Calculations on a neutral Au-on-Ni antisite defect (Au_Ni) (site 1 of 2) in Ni2AuCu (space group I-4m2, no. 119) (32-atom supercell, referenced to the pure elements) with r2SCAN yield an E_form of 0.17 eV.